Q: What does PET-MAD-S 1.6 (machine-learned potential) give for InAl<sub>4</sub>GaN<sub>6</sub> (Cm)?
A: The E<sub>f</sub> is -1.20 eV per atom.

Q: What does DFT (PBEsol) give for HfSn<sub>2</sub>GeO<sub>8</sub> (P2/m)?
A: The E<sub>f</sub> is -2.21 eV per atom.

Task: estimate the DFT (PBE) result for MnFeNi (P3m1) (remark: doubtful: it includes the strain energy of another functional's geometry).
Answer: E<sub>f</sub> 0.09 eV per atom

Task: estimate the DFT (PBEsol) result for CoNiAsSb (P3m1).
Answer: E<sub>f</sub> -0.23 eV per atom

Task: estimate the PBE+D3 result for monoclinic indium monoselenide (remark: doubtful: it includes the strain energy of another functional's geometry).
Answer: E<sub>f</sub> -0.52 eV per atom
Experimentally, InSe (phase not stated) has a formation enthalpy of -28.2 kcal/mol (298 K, combustion calorimetry).

Task: estimate the DFT (PBE) result for InGaScAlO6 (Cm).
Answer: E<sub>f</sub> -2.48 eV per atom

Task: estimate the DFT (PBEsol) result for MnVO<sub>4</sub> (Cmmm).
Answer: E<sub>f</sub> -2.11 eV per atom

Task: estimate the r2SCAN meta-GGA result for a two-dimensional structure of MoSTe (Cm) (1 layer thick) (remark: doubtful: it includes the strain energy of another functional's geometry).
Answer: E<sub>f</sub> -0.63 eV per atom

Q: What does DFT (PBE) give for CoCuAl (F-43m) (remark: doubtful: it includes the strain energy of another functional's geometry)?
A: The E<sub>f</sub> is 0.30 eV per atom.

Task: estimate the WC result for NbVAs<sub>4</sub> (Cm) (remark: doubtful: it includes the strain energy of another functional's geometry).
Answer: E<sub>f</sub> -0.49 eV per atom

Q: What does PET-OMat-S (machine-learned potential) give for Ca<sub>2</sub>Bi (I4/mmm)?
A: The E<sub>f</sub> is -0.74 eV per atom.

Task: estimate the DFT-LDA result for CsKNaScF<sub>6</sub> (Pmmm).
Answer: E<sub>f</sub> -3.73 eV per atom

Q: What does DFT-LDA give for SnGe5C6 (P31m)?
A: The E<sub>f</sub> is 0.47 eV per atom.

Task: estimate the PW91 result for wolframite indium tantalate (P2/c).
Answer: E<sub>f</sub> -2.39 eV per atom

Q: What does r2SCAN+D3(BJ) give for HfZrSSe3 (C2/m)?
A: The E<sub>f</sub> is -1.65 eV per atom.

Task: estimate the SCAN result for HfZrAl<sub>6</sub> (I4mm) (remark: doubtful: it includes the strain energy of another functional's geometry).
Answer: E<sub>f</sub> -0.47 eV per atom

Task: estimate the SevenNet-0 (machine-learned potential) result for PtNiAg2Al6 (Cm).
Answer: E<sub>f</sub> -0.43 eV per atom

Task: estimate the DFT (PBE) result for CaMgO<sub>4</sub> (P2<sub>1</sub>/c) (remark: doubtful: it includes the strain energy of another functional's geometry).
Answer: E<sub>f</sub> -1.71 eV per atom

Task: estimate the DFT (PBEsol) result for HfMoFe<sub>4</sub> (P6<sub>3</sub>mc) (remark: doubtful).
Answer: E<sub>f</sub> -0.17 eV per atom

Task: estimate the DFT (PBEsol) result for Ta2Mo2CN3 (P3m1).
Answer: E<sub>f</sub> -0.69 eV per atom

Q: What does AM05 give for Na<sub>2</sub>Mg<sub>2</sub>SbP (Cm) (remark: doubtful: it includes the strain energy of another functional's geometry)?
A: The E<sub>f</sub> is -0.34 eV per atom.

Q: What does DFT (PBEsol) give for ZrMoCS (P-6m2)?
A: The E<sub>f</sub> is -0.89 eV per atom.

Task: estimate the AM05 result for KRbY<sub>2</sub>Cd<sub>2</sub>As<sub>4</sub> (Cm) (remark: doubtful: it includes the strain energy of another functional's geometry).
Answer: E<sub>f</sub> -0.73 eV per atom

Task: estimate the DFT (PBEsol) result for TaNb<sub>3</sub>O<sub>10</sub> (P1).
Answer: E<sub>f</sub> -2.75 eV per atom

Task: estimate the DFT (PBEsol) result for In2Al3As4P (Imm2).
Answer: E<sub>f</sub> -0.35 eV per atom

Q: What does PET-OMAD-S (machine-learned potential) give for Al<sub>2</sub>InGa<sub>2</sub>P<sub>5</sub> (Imm2)?
A: The E<sub>f</sub> is -0.42 eV per atom.

Task: estimate the r2SCAN meta-GGA result for MgMn<sub>6</sub>Ge<sub>6</sub> (P6/mmm).
Answer: E<sub>f</sub> -0.14 eV per atom

Task: estimate the r2SCAN meta-GGA result for Pd<sub>4</sub>SiGe<sub>3</sub> (P2<sub>1</sub>/m).
Answer: E<sub>f</sub> -0.44 eV per atom

Task: estimate the DFT (PBEsol) result for Cu<sub>2</sub>NiO<sub>4</sub> (Imma) (remark: doubtful).
Answer: E<sub>f</sub> -0.71 eV per atom

Task: estimate the DFT (PBE) result for a two-dimensional structure of LaLuTe<sub>6</sub>.
Answer: E<sub>f</sub> -0.94 eV per atom

Task: estimate the vdW-DF-C09 result for WCrGe<sub>2</sub>Si<sub>2</sub> (Amm2) (remark: doubtful: it includes the strain energy of another functional's geometry).
Answer: E<sub>f</sub> -0.10 eV per atom

Q: What does DFT (PBEsol) give for monoclinic cobalt monogermanide?
A: The E<sub>f</sub> is -0.29 eV per atom.